HSE06 on r2SCAN geometries run on amorphous oxide with a metal composition of In:Ga:Zn = 10:1:1, In atom (bonded to 6 O; 2.95 Å from the defect) at interstitial H (charge +1; as a hydroxyl; nearest metals In at 2.8 Å, In at 2.9 Å, In at 2.9 Å, In at 3.0 Å and In at 3.0 Å) (remark: such values missed their lab check, which had only other elements; a learned potential made the glass; includes a lasting rearrangement of the glass) finished: ¹¹⁵In C_Q = 123 MHz
LAK on r2SCAN geometries run on amorphous oxide with a metal composition of In:Ga:Zn = 5:1:6, In atom (bonded to 5 O; 2.64 Å from the defect) at interstitial H (charge +1; as a hydroxyl; nearest metals In at 2.6 Å, In at 2.6 Å, Zn at 2.7 Å, Zn at 2.7 Å and In at 3.0 Å) (remark: such values missed their lab check, which had only other elements; a learned potential made the glass) finished: ¹¹⁵In C_Q = -100 MHz
r2SCAN with semicore states run on amorphous InZnO_x (In/Zn = 2/1), In atom (bonded to 6 O at 2.13 to 2.41 Å), quenched structure 7, no defects (remark: such values missed their lab check, which had only other elements; a learned potential made the glass) finished: ¹¹⁵In C_Q = 147 MHz
r2SCAN run on amorphous InGaO_x (In/Ga = 2/1), In atom (bonded to 7 O; 3.80 Å from the defect) at an O vacancy holding one H (charge -1; as H on metal; the missing O was bonded to 1 In and 2 Ga; nearest metals Ga at 1.7 Å, Ga at 1.9 Å, In at 1.9 Å, In at 3.2 Å and In at 3.3 Å) (remark: such values missed their lab check, which had only other elements; a learned potential made the glass; it may ionize in a larger cell; metals trap two of the electrons, and in HSE06 such forms are almost never as stable as charge +1) finished: ¹¹⁵In C_Q = 153 MHz, electric field gradient asymmetry parameter = 0.04
LAK on r2SCAN geometries run on am-In2O3, In atom (bonded to 5 O; 3.60 Å from the defect) at an O vacancy (charge +2; the missing O was bonded to 4 In; nearest metals In at 2.2 Å, In at 2.6 Å, In at 2.7 Å, In at 2.8 Å and In at 3.6 Å) (remark: such values missed their lab check, which had only other elements; a learned potential made the glass; includes a lasting rearrangement of the glass) finished: ¹¹⁵In C_Q = -207 MHz
LAK on r2SCAN geometries run on amorphous InGaZnO4 of low density (4.75 g/cm³), In atom (bonded to 4 O and 1 H; to 5 O without the defect; 1.89 Å from the defect) at two interstitial H from a split H2 (charge 0; as one H on metal and a hydroxyl; the metals nearest to either H are Zn at 1.9 Å, In at 1.9 Å, Ga at 2.4 Å, In at 2.5 Å and Zn at 3.2 Å) (remark: such values missed their lab check, which had only other elements; a learned potential made the glass) finished: ¹¹⁵In C_Q = 48 MHz
LAK on r2SCAN geometries run on amorphous oxide with a metal composition of In:Ga:Zn = 3:1:1, In atom (bonded to 6 O; 3.66 Å from the defect) at an O vacancy with one H 2.9 Å away (charge -1; as H on metal; the missing O was bonded to 2 In, 1 Ga and 1 Zn; the metals nearest to the vacant site are Ga at 1.4 Å, In at 2.0 Å, In at 2.2 Å, Zn at 2.4 Å and Ga at 3.2 Å) (remark: such values missed their lab check, which had only other elements; a learned potential made the glass; the structure isn't a minimum in HSE06; it may ionize in a larger cell; metals trap two of the electrons, and in HSE06 such forms are almost never as stable as charge +1) finished: ¹¹⁵In C_Q = 255 MHz
r2SCAN run on amorphous In-Ga oxide (In:Ga = 1:1), In atom (bonded to 5 O; to 4 O without the defect; 2.63 Å from the defect) at an O vacancy holding one H (charge -1; as H on metal; the missing O was bonded to 1 In and 2 Ga; nearest metals Ga at 2.0 Å, Ga at 2.2 Å, In at 2.3 Å, In at 2.8 Å and In at 3.5 Å) (remark: such values missed their lab check, which had only other elements; a learned potential made the glass; metals trap two of the electrons, and in HSE06 such forms are almost never as stable as charge +1; includes a lasting rearrangement of the glass) finished: ¹¹⁵In C_Q = -306 MHz, electric field gradient asymmetry parameter = 0.34
r2SCAN run on amorphous oxide with a metal composition of In:Ga:Zn = 3:2:1, In atom (bonded to 6 O; to 5 O without the defect; 3.88 Å from the defect) at an O vacancy (charge 0; the missing O was bonded to 2 In and 1 Ga; nearest metals In at 1.5 Å, In at 1.8 Å, Ga at 2.2 Å, In at 3.6 Å and Ga at 3.7 Å) (remark: such values missed their lab check, which had only other elements; a learned potential made the glass; the structure isn't a minimum in HSE06) finished: ¹¹⁵In C_Q = 235 MHz, electric field gradient asymmetry parameter = 0.62
r2SCAN with semicore states run on amorphous In-Ga oxide (In:Ga = 3:1), In atom (bonded to 6 O at 2.09 to 2.38 Å) (the higher in coupling of 2 such), defect-free, quenched sample 8 (remark: such values missed their lab check, which had only other elements; a learned potential made the glass) finished: ¹¹⁵In C_Q = -157 MHz
r2SCAN with semicore states run on amorphous oxide with a metal composition of In:Ga:Zn = 2:3:1, In atom (bonded to 5 O at 2.10 to 2.20 Å), quenched structure 7, no defects (remark: such values missed their lab check, which had only other elements; a learned potential made the glass) finished: ¹¹⁵In C_Q = 224 MHz
HSE06 on r2SCAN geometries run on amorphous oxide with a metal composition of In:Ga:Zn = 1:4:1, In atom (bonded to 5 O; 3.58 Å from the defect) at an O vacancy (charge 0; the missing O was bonded to 3 Ga; nearest metals Ga at 1.4 Å, Ga at 1.7 Å, Ga at 2.4 Å, Ga at 3.5 Å and In at 3.6 Å) (remark: such values missed their lab check, which had only other elements; a learned potential made the glass) finished: ¹¹⁵In C_Q = 300 MHz